DFT results

With r2SCAN, we obtain for a (111) film of copper phosphide (Cu₂P) (t ≈ 12 Å, outermost Cu atoms replaced with Ir) an E_vac − EF of 5.2 eV.
With HSE06, we obtain for the (101̄1) facet of intermetallic MgZr₂ (C2/m) (13.7 Å thick film) an E_vac − EF of 3.7 eV.
With HSE06, we obtain for the (101) facet of intermetallic FeIr₄Zn (P4/mmm) (10.5 Å thick film) (remark: not the ground state; doubtful) an E_vac − EF of 4.9 eV.
With HSE06, we obtain for the (110) facet of intermetallic Fe₃Co₂Ni (P4mm) (5.2 Å thick film) an E_vac − EF of 4.3 eV.
With r2SCAN, we obtain for the (010) facet of intermetallic NiCu₂Sn₄ (C2/m) (8.2 Å thick film) an E_vac − EF of 4.6 eV.
With HISS, we obtain for a (001) film of intermetallic Co₃PtNi₂ (t ≈ 10 Å, outermost Co atoms replaced with Fe) (remark: doubtful: the run may have ended in a false, metastable or unconverged electronic or spin state) an E_vac − EF of 4.2 eV.
With HSE06, we obtain for the (110) facet of intermetallic WPt₅Zn₄ (P4/mmm) (7.9 Å thick film) an E_vac − EF of 4.7 eV.
Calculations on the (110) facet of intermetallic Y₂PdGa (P4/mmm) (4.9 Å thick film) with r2SCAN yield an E_vac − EF of 3.4 eV.
With HSE03+SOC, we obtain for the (110) facet of intermetallic La₃ZnIn₂ (P4/mmm) (8.0 Å thick film) an E_vac − EF of 3.2 eV.
Calculations on a neutral Hf vacancy in a sheet of HfVS2Se2 (36-atom cell) with LDA (remark: doubtful) yield an E_vac − EF of 5.8 eV.
Calculations on a (001) film of magnesium copper phosphide (MgCu₄P₂) (~9 Å thick, indexed on the ordered crystal's axes, outermost Mg replaced by Cd) with HSE06 yield an E_vac − EF of 5.0 eV.
With v2-sregTM, we obtain for the (10-10) surface of Co2AlSi2 (P-3m1) (6.7 Å film) an E_vac − EF of 4.8 eV.